Simulation summary

DD-PBE0 on HSE06 geometries gives a nearest-neighbor Y$_\text{Hf}$–Cu$_\text{i}$ pair in monoclinic HfO$_2$ (charge -1, spin 1/2, about C1 symmetry, nucleus: Cu with 3 O at 1.94 to 2.19 Å and 4 Hf at 2.57 to 2.75 Å, part of the defect and with the most spin) (remark: not checked against measurements; this charge is never the stable one) a quadrupole coupling eQVzz/h of ⁶³Cu of -46.4 MHz.